amorphous InGaZnO4 (cooled at 3 K/ps), O atom (bonded to 1 In, 1 Ga and 1 Zn; 3.62 Å from the defect) at interstitial H (charge +1; as a hydroxyl; nearest metals Zn at 2.3 Å, Zn at 2.4 Å, Zn at 2.5 Å, Ga at 2.6 Å and In at 2.9 Å) / LAK on r2SCAN geometries (remark: such values missed their lab check; a learned potential made the glass; includes a lasting rearrangement of the glass) / NQCC C_Q for ¹⁷O 2.70 MHz
Cl-covered Ge(001)-2×1, reaction SiH2(g) + Cl* → SiH2Cl* (insertion in a surface bond) at a surface Ge atom, 2.56 nm² cell / HSE06-D3(BJ)//r2SCAN+rVV10 (remark: not checked against measurements; a structure isn't fully relaxed) / E_ads before reaction (negative = bound) -1.31 eV
amorphous GaZnO_x (Ga/Zn = 2/1), O atom (bonded to 3 Ga; 2.96 Å from the defect) at interstitial H (charge +1; as a hydroxyl; nearest metals Zn at 2.4 Å, Ga at 2.4 Å, Ga at 2.6 Å, Zn at 2.6 Å and Ga at 2.8 Å) / r2SCAN (remark: such values missed their lab check; a learned potential made the glass; includes a lasting rearrangement of the glass; the sign means little, as η is near 1) / NQCC C_Q for ¹⁷O 5.45 MHz / EFG tensor asymmetry 0.94
amorphous InZnO_x (In/Zn = 2/1), O atom (bonded to 3 In and 1 Zn; 3.46 Å from the defect) at interstitial H (charge -1; as H on metal; nearest metals Zn at 1.8 Å, In at 1.9 Å, Zn at 2.3 Å, Zn at 2.9 Å and In at 3.5 Å) / LAK on r2SCAN geometries (remark: such values missed their lab check; a learned potential made the glass; usually not the lowest form at this charge) / NQCC C_Q for ¹⁷O 1.34 MHz
4H-silicon carbide (P63mc), arsenic in an interstitial position, 4H phase, defects with charge +5, ignoring phonon scattering by free carriers, mean over crystal directions / r2SCAN + T-matrix and Boltzmann transport (remark: this method missed its lab check on dopants that give free carriers; the defect's scattering is probably a little low) / lattice thermal conductivity at room temperature for a defect concentration of 1 × 10¹⁷ cm⁻³ 427 W/m-K / lattice thermal conductivity at room temperature for a defect concentration of 1 × 10¹⁸ cm⁻³ 413 W/m-K / lattice heat conductivity for 1 × 10¹⁹ defects per cubic centimeter at room temperature 328 W/m-K / 300 K lattice thermal conductivity at a defect density of 1E20 cm-3 167 W/m-K
amorphous InGaZnO_x (In/Ga/Zn molar ratio 3/1/1), Ga atom (neighbours O at 1.83, 1.84 and 1.86 Å; H at 1.54 Å; nearest metal In at 2.94 Å; 1.54 Å from the defect) at an O vacancy with one H 3.4 Å away (charge -1; as H on metal; the missing O was bonded to 2 In, 1 Ga and 1 Zn; the metals nearest to the vacant site are In at 1.9 Å, In at 1.9 Å, In at 2.5 Å, Zn at 2.5 Å and Ga at 3.3 Å) / r2SCAN (remark: not checked against measurements; a learned potential made the glass; metals trap two of the electrons, and in HSE06 such forms are almost never as stable as charge +1; without the cell's charged background, about 0.2 eV higher per unit of positive charge; with the core hole its sign may differ) / Ga 1s binding energy shift in the initial-state approximation, relative to the Ga mean in the pristine film -0.39 eV / initial-state gallium 1s core-electron binding energy minus that of the same atom without the defect -0.13 eV
the reaction CH3CH2I* → CH2CH2I* + H* on Mo(110) precovered with 1.7 PhEt per nm², 1.75 nm² cell, PhEt: ethylbenzene / RPBE//rev-vdW-DF2 (remark: the layer rearranges into a higher form than its reference, and a lower one may exist; the search may have missed a lower arrangement of the layer; the clean surface's value is doubtful; the saddle is mainly another motion than the bond's breaking; a reactant or product has no intact minimum; the clean surface's cell may differ in width; further bonds break past the saddle) / change in apparent activation energy relative to the clean surface, both measured from the gas phase 0.75 eV
reaction Rh(CH2CHCHCH2)(Cp)* → Rh(cyclo[CCHCHCHCH])(CH2CHCHCH2)* + H* on Rh(111) precovered with 12.7 H per nm², cell cross-section 1.57 nm^2 / rev-vdW-DF2 (remark: the barrier may be too high, as the path starts above the reactants' lowest state) / carbon-hydrogen distance in the activated complex (bond being broken) 1.36 Å / absolute value of the transition-state imaginary frequency, frozen slab 202 cm-1 / net charge on the adsorbate at the saddle point (Bader partitioning) 0.22 e / ZPE difference between transition state and initial state -0.18 eV
wurtzite gallium nitride, beryllium-for-gallium substitution adjacent to a beryllium-for-gallium substitution, charge -1, Cs symmetry, local vibrational mode: the 8th highest of 9, in a phonon gap / r2SCAN (remark: its lab check passed, but had no case like this) / harmonic ¹⁴N → ¹⁵N isotope shift for an N atom 1.72 Å from the defect Be atom -4.9 cm-1
HfZrO4 (Pc), C on O's site next to La on Hf's site, an ordered alloy, in its lowest form at each charge / HSE06 (remark: not checked against measurements) / relaxation volume at charge -1, Fermi level at the top of the valence band 16.8 Å3 / relaxation volume at charge -1, Fermi level at the bottom of the conduction band 15.0 Å3 / sensitivity of the defect formation energy to biaxial tensile strain in the (001) plane, charge state -1, electron chemical potential at the VBM -200 meV/% / formation energy change per unit tensile strain under [100] uniaxial stress, q = -1, E_F at the valence band maximum -85 meV/%
B-O bond-breaking reaction in wet etching of borosilicate glass (modeled as a BF2-OSi(OH)3 cluster) by aqueous H2PO4⁻, 3 additional explicit water molecules, 1 M etchant, associative mechanism / ωB97M-V/SMD//B3LYP-D4 (remark: this method missed its lab check; the change with temperature is unreliable; rough, as its top isn't a saddle) / Δ‡G at 80 °C (greatest increase from the reactants or any preceding local minimum) 71.7 kJ mol⁻¹ / common logarithm of the transition-state theory (TST) rate per bond per second in 1 molar etchant at 80 °C 2.3 / Δ‡G at 160 °C (greatest increase from the reactants or any preceding local minimum) 71.0 kJ mol⁻¹ / common logarithm of the transition-state theory (TST) rate per bond per second in 1 molar etchant at 160 °C 4.4
TiSi (Pnma), Bi on Si's site / r2SCAN / QTAIM atomic charge q(Bi) -0.99 e / Bi site moment, m(Bi) 0 Bohr magnetons / V_rel 14.5 Å3 / minimum Bi-Ti distance 2.64 Å / minimum Bi-Si distance 2.65 Å
reaction Ru(chd)(CO)3* → Ru(cyclo[CH2CHCHCHCHCH])(CO)3* + H* on Al-terminated RuAl(100) precovered with 1.9 CH3CH(CH2)CH3 per nm², 1.61 nm² cell, chd: 1,3-cyclohexadiene / harmonic transition-state theory on rev-vdW-DF2 (remark: this method missed its lab check on clean surfaces' barriers; any barrier to entering the layer is left out; may be too fast, as any rise to the separated fragments isn't counted) / log10 γ (reaction probability per gas-phase collision with the surface, no blocking by the layer, 300 °C) -2.2
magnesium oxide (MgO) (Fm-3m), titanium-for-magnesium substitution adjacent to a nitrogen-for-oxygen substitution, C_4v-symmetric defect with net charge 0 / PBEsol at r2SCAN's lattice / length of the defect's N-Ti bond 1.885 Å
hydroxylated w-ZnO(0001) with a bridging OH coverage of 5.6 nm⁻², O atom (in C2H3O2; bonded to C, and to Zn of the surface; one of 2 alike) of the adsorbed product of the step OH* + AcOH → OAc* + H2O, surface coverage 0.92 nm⁻² / r2SCAN on r2SCAN+rVV10 geometries (remark: the slab has an unscreened polarization field; the product may have lower forms) / ground-state partial charge on O from Bader analysis -1.25 e / net Bader charge of the core-ionized oxygen atom, core-hole charge included -0.73 e / change in adsorbate Bader electron population from the ground state to the core-hole state (overestimates electron transfer) 0.19
aqueous-phase scission of the germanium–silicon bond in GeH(SiH3)F-SiH3 (a molecular model for SiGe) by the OH⁻ ion, 3 additional explicit water molecules, 1 M etchant, associative mechanism / PBE0-D3(BJ)/SMD//B3LYP-D4 (remark: this method missed its lab check; ωB97M-V's barriers for Ge and SiGe are far above those from measured etch rates) / Δ‡G at 25 °C (greatest increase from the reactants or any preceding local minimum) 104.6 kJ mol⁻¹ / common logarithm of the transition-state theory (TST) rate per bond per second in 1 molar etchant at 25 °C -5.5